Formula; Space group; Case; Functional; Remark; Indium-115 quadrupole coupling constant eQV_zz/h [MHz]; Integrated spin magnetization in the atom's Voronoi volume [electrons]
bixbyite In₂O₃; Ia3̄; substitutional C impurity at the O site paired with a H interstitial defect, charge 0, spin 1/2, about C1 symmetry, nucleus: In with 5 O at 2.14 to 2.22 Å and 1 C at 2.40 Å, 2.4 Å from the atom with the most spin; PBEsol on HSE06 geometries; this charge is never the stable one; -97.4; 0.009